Al5P2AsN2 (space group I-4m2), at 6 GPa by r²SCAN -> ΔV/V -4.540 %
trigonal TiSi2C3 (space group P3m1), external pressure of 10 GPa by r²SCAN -> ΔV/V -4.435 %